tetragonal Hg2 Li1 O4 Tl1 in I-42m; HSE06; V/N 15.7 Å3/atom
trigonal Al1 Ga1 O6 W1 in P-31c; r²SCAN; θ_D from elastic constants 626.9 K
tetragonal C1 S2 in P42/mnm; DD-r²SCANH; theoretical minimum direct band gap 5.784 eV
hexagonal C2 Cr1 Mo1 in P-6m2; r²SCAN; bulk modulus B 355 GPa
hexagonal Hf6 Sb2 V1 in P-62m, at 6 GPa; LAK; density of states N(E) averaged over approximately E_F ± 0.2 eV 0.663 states/eV per atom
orthorhombic Al1 Cu2 Pt3 in Cmmm; HSE06; theoretical electronic band gap 0.00 eV
Mg2GeSe4 in Fd-3m, +1.5% biaxial strain in the (001) plane, other dimensions held; LC-ωPBE; theoretical electronic band gap 4.98 eV; vs measured: unstrained Mg2GeSe4 (orthorhombic, Pnma): band gap = 2.02 eV (single crystal)
cubic Cd1 In1 Li2 in F-43m; r²SCAN; V/N 18.9 Å3/atom
tetragonal Cd1 Pb3 S4 in I4/mmm; MACE-MPA-0 (machine-learned potential); maximum zone-centre vibrational frequency of the computational cell 260.4 cm^-1; energy relative to the P4/mmm ordering 8.719 meV per atom
URe2 in Cmcm, +1% biaxial strain in the (001) plane; r²SCAN; longest U–neighbour distance in the first coordination sphere 2.674 Å; strain perpendicular to the (001) plane -1.216 %
monoclinic B8 Nb1 V7 in C2, +3% biaxial strain in the (001) plane, other dimensions held; HSE06; density of states N(E) averaged over approximately E_F ± 0.4 eV 0.290 states/eV per atom
tetragonal Al3 Fe1 Mn2 in P4/mmm, +1% biaxial strain in the (001) plane; r²SCAN; magnetization M 0.00 Bohr magnetons per atom
orthorhombic Fe1 Ga1 In1 in Pmmm, spins alternating (010) planes; PBEsol; ρ 7.918 g/cm3; mean NN distance 2.515 Å
tetragonal Fe1 Ir2 Mo1 in P4/mmm, +2.4% uniaxial strain along [001]; mTASK; density of states N(E) averaged over approximately E_F ± 0.2 eV 0.574 states/eV per atom; average v_F 4.686 10⁵ m/s
monoclinic ordered MoSe1.5Te0.5 in Cm; BEEF-vdW; density of states N(E) averaged over approximately E_F ± 0.4 eV 0.297 states/eV per atom
cubic Co7 Ge6 Zr4 in Im-3m; PBEsol; density of states N(E) averaged over approximately E_F ± 0.4 eV 0.555 states/eV per atom
monoclinic ordered Ru3Al2Si0.5Ge0.5 in C2/m, +1% uniaxial strain along [100], other dimensions held; LDA; density of states N(E) averaged over approximately E_F ± 0.4 eV 0.580 states/eV per atom
cubic Cs2 H6 Pd1 in Fm-3m, on the lattice of Rb2PdH6; PET-MAD-S 1.6 (machine-learned potential); G_Hill 2.49 GPa; Hill Young's modulus E_H 7.27 GPa; elastic stiffness constant C11 33.27 GPa; elastic stiffness constant C12 25.59 GPa; elastic stiffness constant C44 1.86 GPa; polycrystalline Poisson's ratio ν (Hill average) 0.457
tetragonal Cu1 Pt6 Zr1 in P4/mmm, at 16 GPa; LDA; density of states N(E) averaged over approximately E_F ± 0.2 eV 0.804 states/eV per atom
orthorhombic I2 Yb1 in Pnnm; HSE06; median of the optical transition energies 7.905 eV
triclinic Al2 C6 Cl10 N2 S4 in P-1; DD-RSH-CAM; theoretical minimum direct band gap 2.410 eV
trigonal Al1 P1 S1 Si1 in P3m1; rev-vdW-DF2; frequency of the lowest Γ-point optical mode (negative values denote imaginary frequencies) 93.34 cm^-1
monoclinic Hf1 N6 Y5 in C2/m, at 10 GPa; PBEsol; density of states N(E) averaged over approximately E_F ± 0.4 eV 0.117 states/eV per atom
Cd4S2SeTe in P-4m2; PBEsol; heat of formation -0.53 eV atom⁻¹